DFT results

Q: What does RPBE//rev-vdW-DF2 give for the reaction Cu(hfac)* → Cu* + hfac* on Cu(111) (hfac: hexafluoroacetylacetonate)?
A: The barrier height from the adsorbed reactant to the transition state is 1.07 eV.

Task: estimate the r²SCAN+rVV10//rev-vdW-DF2 result for gaseous BeCl2 in the saturated vapor over solid BeCl2 (chain structure, space group Ibam, 2 formula units per primitive cell) (remark: the same calculation in rev-vdW-DF2 missed its lab check on differences between like compounds; melting and decomposition are ignored).
Answer: equilibrium mole fraction at the temperature corresponding to a vapor pressure of 1 mmHg 0.69

Task: estimate the dielectric-dependent range-separated hybrid r²SCAN result for Nb on Mo's site beside a vacancy of Se in free-standing monolayer 2H-MoSe2 (remark: such values missed their lab check).
Answer: (0/-) defect level above the top of the valence band 0.88 eV, (0/-) defect level below the bottom of the conduction band 1.56 eV and ε(0/-1) − E_vac -5.11 eV

Task: estimate the rev-vdW-DF2 result for a single Sn-for-Co substitution 0.9 Å under the mixed Co–Si termination of CoSi(100) (optimized geometry has Sn off its nominal site).
Answer: h_Sn above the clean-surface top atomic plane 1.39 angstrom, off-center displacement of Sn 2.25 angstrom, r(Sn–nearest Si) 2.65 angstrom, r(Sn–nearest Co) 2.82 angstrom, q_Bader(Sn) 0.33 e and maximum host-atom displacement 0.17 angstrom

Task: estimate the B2GP-PLYP-D3(BJ)//ωB97X-D3(BJ) result for the gas-phase dissociative ionization e⁻ + MoCl2(CO)2 → MoCl2(CO) + CO⁺ + 2 e⁻ (remark: not checked against measurements; a ground state's spin is unsure).
Answer: thermochemical threshold at 0 K 15.98 eV

Q: What does HSE06 on r²SCAN geometries give for an O atom (bonded to 1 In and 3 Zn; 3.33 Å from the defect) at an O vacancy (charge 0; the missing O was bonded to 1 Ga and 2 Zn; nearest metals Zn at 1.7 Å, Ga at 1.9 Å, Zn at 2.5 Å, Zn at 3.3 Å and Ga at 3.8 Å) in reduced-density amorphous InGaZnO4 (ρ = 5.53 g cm⁻³) (remark: such values missed their lab check; a learned potential made the glass; it may ionize in a larger cell)?
A: The ¹⁷O QCC (C_Q) is 2.05 MHz.

Task: estimate the RPBE ΔSCF on r²SCAN+rVV10 geometries result for a surface Ru atom (bonded to 9 Ru, and to S of the adsorbate; level with the adsorbate-free surface's top heavy atom) beside reacted H2S (split into S (on Ru) and 2 × H (on Ru)) on bare Ru(0001) slab (surface coverage 0.99 nm⁻²) (remark: other products may be lower).
Answer: binding energy Eb of the ruthenium 3d5/2 level with respect to the Fermi energy after calibration to one experimental line 279.76 eV and Ru 3d5/2 core-level shift with respect to the substrate line -0.23 eV

Task: estimate the HSE06 result for Mn on Si's site in beta-Si3N4 [P63/m] (charge 0, spin 3/2, about Cs symmetry, nucleus: Si with 4 N at 1.69 to 1.74 Å, 2.97 Å from the atom with the most spin, mean of 2 alike) (remark: the isotropic part lacks core polarization).
Answer: isotropic hyperfine interaction with the ²⁹Si nucleus -7.13 MHz and ²⁹Si anisotropic HFCC A_aniso (A∥ = A_iso + 2A_aniso) -0.73 MHz

Task: estimate the harmonic transition-state theory on r²SCAN+rVV10//rev-vdW-DF2 result for CH3CH(CH3)O group transfer from adsorbed Al(CH3CH(CH3)O)(CH3)2 to the Al-terminated Al3Ti(110) surface leaving adsorbed Al(CH3)2 (remark: the same calculation in rev-vdW-DF2 missed its lab check on barriers; only an estimate, as no saddle converged; a reactant or product has no intact minimum).
Answer: log₁₀(k_−1/s⁻¹), reverse step, per site with θ = 1 for each reacting adsorbate, T = 300 °C 10.3

Q: What does r²SCAN on r²SCAN+rVV10 geometries give for a surface Hf atom (bonded to 6 O, and to Br of the adsorbate; 1.1 Å below the adsorbate-free surface's top heavy atom) beside intact adsorbed HBr on bare, unpassivated (-111) surface of the monoclinic polymorph of HfO2 (surface coverage 0.76 nm⁻²) (remark: at best metastable, as a reacted form is lower)?
A: The ground-state partial charge on Hf from Bader analysis is 2.62 e and the net Bader charge of the core-ionized hafnium atom, core-hole charge included is 2.74 e.

Task: estimate the r²SCAN on r²SCAN+rVV10 geometries result for an Al atom (bonded to 2 C and Cl, and to Si of the surface) of intact adsorbed AlMe2Cl on clean Si(100)-p(2×2) with buckled dimers (surface coverage 0.85 nm⁻²) (remark: partly dissociated, with a bond stretched by over 18%; at best metastable, as a reacted form is lower).
Answer: ground-state partial charge on Al from Bader analysis 2.19 e, net Bader charge of the core-ionized aluminum atom, core-hole charge included 1.69 e and Bader electrons gained by the adsorbate upon core-hole creation (overestimates the charge transfer) 0.87

Task: estimate the optB88-vdW//r²SCAN+rVV10 result for the reaction Hf(NMe2)4 → C8H23HfN4* + H* (by C-H scission; Hf(NMe2)4 = tetrakis(dimethylamido)hafnium) at a full inhibitor layer of butanal (bound by butanal → C4H7O* + H*; 3.8 per nm²) on bare C54-TiSi2(001) (1.57 nm² cell) (remark: not checked against measurements; a product has no bond to the surface, and might desorb; the inhibitors move aside, over an unknown barrier; the slab has a lower form).
Answer: reaction energy to the adsorbed products, relative to the separated reactants -0.28 eV

Task: estimate the LAK + Landauer transport result for the Σ5 (210)[001] symmetric tilt GB in CsCl-type NiAl with Ni on Al sites (areal solute density 2.73 atoms/nm²) (remark: the same calculation in r2SCAN missed its lab check on pure metals' clean boundaries; may not be converged).
Answer: excess specific resistance relative to the clean boundary 0.181 fΩ m², RA 1.03 fΩ m², mean probability of electron backscattering at the interface 51.1 % and Landauer conductance per unit area 0.4951 ×10¹⁵ S/m²

Task: estimate the HSE06 on r²SCAN geometries result for an In atom (bonded to 5 O at 2.08 to 2.30 Å) in amorphous indium-zinc oxide (1:5 In:Zn) (quenched sample no. 1, free of defects) (remark: such values missed their lab check, which had only other elements; a learned potential made the glass).
Answer: ¹¹⁵In quadrupolar coupling constant C_Q 118 MHz

Task: estimate the TASK on r²SCAN+rVV10 geometries result for (0001)-oriented wurtzite AlN between shorted (110)-oriented platinum electrodes (idealized single-domain stack with sharp interfaces, film of 8 cation planes, its in-plane lattice imposed on cubic close-packed Pt) (remark: not checked against measurements; an electrode reconstructed).
Answer: out-of-plane internal field E_int in the film (positive if parallel to the polarization) -0.9 MV/cm

Task: estimate the PBEsol on r²SCAN geometries result for Rh_Cu substitutional defect in amorphous Cu50Zr50 (arithmetic mean over sites) (remark: not checked against measurements; a learned potential made the glass).
Answer: site-substitution energy against elemental bulk Rh and Cu -1.12 eV